Computed values

Ag2InGaO4 (P-3m1)
functional: DD-r²SCANH with spin-orbit coupling
DD-r²SCANH direct–fundamental gap difference Eg,dir − Eg: 0.98 eV

trigonal Gd₂GeBr₂ (P3̄m1)
functional: r²SCAN+rVV10
magnetic moment: 0.00 Bohr magnetons per atom

monoclinic KHC₅O₄S₂ (P2₁/c)
functional: r2SCAN
magnetic moment: 0.00 Bohr magnetons per atom

trigonal Sr₉Sn₃O₂ (P3̄m1), Liᵢ
functional: a hydrogen-like model (on r²SCAN's band mass)
remark: a hydrogen-like estimate
donor level below the CBM: 0.00 eV
energy separation between the deepest defect level and the nearest band edge: 0.00 eV